| formula | space group | case | theory | remark | result |
|---|---|---|---|---|---|
| Co2GaAl | P4/mmm | - | r2SCAN+SOC | - | magnetic anisotropy constant 0.15 MJ/m³; magnetic anisotropy energy 0.022 meV per magnetic atom |
| MgWPd6 | P4/mmm | - | r2SCAN | - | width of hyperbolic range 0.00 eV |
| V5Cr4Ru | P4/mmm | - | r2SCAN+SOC | - | orbital moments (spins along c, Ru) 0.020 μB; orbital moments (spins along a, Ru) 0.017 μB |
| amorphous Ta2O5 | - | interstitial Co | HSE06 | this method missed its lab check; a learned potential made the glass; often inside a band | standard deviation over sites of the vertical level above valence band (charge +2 to +3) 0.26 eV |